- rhodium (100) surface, bare before adsorption, with 20.9 × 10¹⁴ H atoms/cm² adsorbed, cell area 1.15 nm²: r²SCAN+rVV10 (remark: from a provisional projection; its electronic state is in doubt; r2SCAN+rVV10's magnetism here may be an artefact) mean ICOHP for H-Rh pairs where the added H binds to 2 Rh -2.13 eV, ICOBI bond index of the H–Rh bonds, averaged over added H with Rh coordination number 2 0.33
- m-hafnium oxide, hydrogen–tin complex (H_{i}–Sn_{Hf}), total magnetization (μB): 1 for q = 0, 0 for q = -1, metastable minimum for q = -1: hybrid DFT (HSE06) (remark: one charge is never the lowest (negative U); such energies were too low in their lab check) vertical PL energy, conduction band electron captured by the defect at q = 0 0.54 eV, Franck-Condon photoionization energy for electron release from charge -1 2.88 eV
- reaction Ir(EtCp)(CO)2* + O* → Ir(cyclo[C(CHCH3)CHCHCHCH])(CO)2* + OH* on Ir(111) precovered with 7.4 O per nm², A = 1.61 nm²: harmonic transition-state theory on rev-vdW-DF2 (remark: this method missed its lab check on clean surfaces' barriers; may be too fast, as any rise to the separated fragments isn't counted) base-10 logarithm of the per-site forward rate constant in s⁻¹ at 200 °C and unit coverages 1.7, base-10 logarithm of the per-site forward rate constant in s⁻¹ at 300 °C and unit coverages 3.7, base-10 logarithm of the per-site forward rate constant in s⁻¹ at 400 °C and unit coverages 5.0
- the gas-phase reaction MoOF4 + Si(OCH3)(OSiH3)3 → Mo(OSi(OSiH3)3)(CH3O)F4, second reactant: a molecular model of a methoxy group; surface modeled: silica: transition-state theory with Eckart tunneling on PBE0-D3(BJ)//ωB97X-D3(BJ) (ωB97X-V for some structures) (remark: not checked against measurements) log10 k_HPL at 100 °C (k in cm³/molecule/s) -24.6, log10 k_HPL at 200 °C (k in cm³/molecule/s) -23.0, log10 k_HPL at 300 °C (k in cm³/molecule/s) -21.9, log10 k_HPL at 400 °C (k in cm³/molecule/s) -21.1
- 4H-silicon carbide, titanium–fluorine complex (Ti_{Si}–F_{C}), 4H polytype, charge +1, on the C site with 4 Si at 1.88 to 1.90 Å and the Si site with 4 C at 1.88 to 1.89 Å, atom: Ti with 3 C at 1.98 to 2.20 Å and 1 F at 2.14 Å, part of the defect: HSE06 ΔSCF on r²SCAN geometries (remark: such values missed their lab check, which had only other elements) Ti 2p binding energy minus that of titanium substituting for silicon in charge state 0 0.07 eV
- oxygen-vacancy–hydrogen complex near the interface of an amorphous La2O3 film on amorphous SiO2, at a depth of 6.1 Å in amorphous La2O3 from interface 1: DFT (r2SCAN) (remark: one site in one model; shallow levels aren't counted; the passivant doesn't stay bonded at the defect; includes a wider rearrangement of the stack; its depth differs with its charge) energetically favored charge state with the Fermi level at the top of the valence band of amorphous La2O3 3 e, most stable charge state when EF lies at the CBM of a-La2O3 1 e
- tetragonal GeSi3 [P-4m2, no. 115], nickel dopant on a silicon site (Ni_{Si}), at the 1c position of the ordered alloy, a site surrounded by 4 Si at 2.36 Å on average, with chemical potentials set to their elemental values: hybrid DFT (HSE06) (remark: a hybrid suits this metal reservoir poorly; not checked against measurements) formation energy (charge +1, Fermi level at VBM) 1.92 eV
- amorphous In-Ga oxide (In:Ga = 1:1), O atom (bonded to 2 In and 2 Ga; 3.36 Å from the defect) at an O vacancy (charge 0; the missing O was bonded to 3 In and 1 Ga; nearest metals In at 1.7 Å, In at 2.0 Å, In at 2.4 Å, Ga at 2.4 Å and Ga at 3.4 Å): LAK on r²SCAN geometries (remark: such values missed their lab check; a learned potential made the glass) ¹⁷O C_Q -2.03 MHz
- chlorine incorporated in place of oxygen in an amorphous oxide of In, Ga and Zn in the atomic ratio 1:3:2, O site, defect-free cell: d(O–Ga) = 1.84, 2.01 Å, d(O–Zn) = 1.98, 2.16 Å: HISS (remark: a learned potential made the glass; not checked against measurements; one site in one model; a lower form of another sort isn't counted) Fermi level, counted upwards from the conduction band minimum, at which the ion takes two electrons and parts into a neutral O vacancy and a distant ion (charge +1) -0.24 eV
- amorphous Ga-Zn-O with Ga:Zn = 1:1, O atom (bonded to 1 Ga and 3 Zn; 3.26 Å from the defect) at an O vacancy holding two H (charge 0; as two H on metals; the missing O was bonded to 2 Ga and 1 Zn; nearest metals Ga at 1.7 Å, Ga at 2.0 Å, Zn at 2.4 Å, Zn at 3.0 Å and Zn at 3.3 Å): HSE06 on r²SCAN geometries (remark: such values missed their lab check; a learned potential made the glass) ¹⁷O C_Q -2.73 MHz
- WC [P-6m2], Ga migration by the vacancy mechanism, on C's site, paired with a vacancy of C: DFT (r2SCAN) QTAIM (Bader) net atomic charge of Ga at the saddle point -0.37 e, local magnetic moment on Ga in the transition state 0 Bohr magnetons, relaxation volume at the saddle point 12.1 Å^3, d_min(Ga-W) at the TS 2.32 angstrom, d_min(Ga-C) at the TS 2.86 angstrom
- h-boron nitride, vacancy–aluminum complex (V_{N}–Al_{B}), at the measured lattice, charge 0, spin 1/2, about C2 symmetry, nucleus: Al with 2 N at 1.79 Å, part of the defect, 2.19 Å from the atom with the most spin: hybrid DFT (HSE06) (remark: the isotropic part lacks core polarization) ²⁷Al Fermi contact coupling A_iso -107 MHz, ²⁷Al dipolar hyperfine coupling b (A∥ = a_iso + 2b) 18.5 MHz
- HfZrO4 (HZO) [Pc, no. 7], nitrogen–aluminum complex (N_{O}–Al_{Hf}), polar orthorhombic phase, Hf and Zr in alternate (001) planes, charge +3, spin 1/2, on the O site with 2 Hf and 1 Zr at a mean 2.11 Å, about C1 symmetry, nucleus: O with 1 Al at 1.89 Å, 1 Hf at 2.15 Å and 2 Zr at 2.23 to 2.28 Å, 2.61 Å from the atom with the most spin: hybrid DFT (HSE06) ¹⁷O hyperfine coupling (Axx + Ayy + Azz)/3 -0.82 MHz, A_dip(¹⁷O) (A∥ = A_iso + 2A_dip) -1.97 MHz, ¹⁷O nuclear quadrupole coupling e²Qq/h -1.85 MHz, nuclear quadrupole coupling asymmetry η 0.54, spin density integrated over the atom's Voronoi cell 0.010 electrons, l = 1 component of the spin population in the atom's PAW sphere 0.007 electrons
- reaction TiCpCl3* → TiCpCl2* + Cl* on Al-terminated Al3Ti(110) precovered with 2.9 CH3CH(CH2)CH3 per nm², A = 1.4 nm²: harmonic transition-state theory on r²SCAN+rVV10//rev-vdW-DF2 (remark: the same calculation in rev-vdW-DF2 missed its lab check on clean surfaces' barriers; the program warned about an electronic state; the layer rearranges into a higher form than its reference, and a lower one may exist; the search may have missed a lower arrangement of the layer; may be too fast, as any rise to the separated fragments isn't counted) log10 of the forward rate constant in s⁻¹ at 200 °C 8.7, log10 of the forward rate constant in s⁻¹ at 300 °C 9.1, log10 of the forward rate constant in s⁻¹ at 400 °C 9.4
- Ti-substituted ZnO (P63mc, Zn-site dopant fraction 6.25%, dopant concentration 2.6×10²¹ cm⁻³), neutral dopants in periodic images, cell of undoped host at r2SCAN, Cs, no SOC: TASK on r²SCAN geometries (remark: not checked against measurements; another form is close in energy, and other methods may prefer it; one dopant per cell can't show mixed charge states) number of conduction-band electrons per donor 1
- layer of atomic O on the Si/Ti-terminated C54-TiSi2(131) surface, axes a < b < c, 9.5 O atoms/nm²: rev-vdW-DF2 (remark: this method missed its lab check on pure metals) integral adsorption energy per O atom relative to gaseous H2O − H2, negative if exothermic -1.57 eV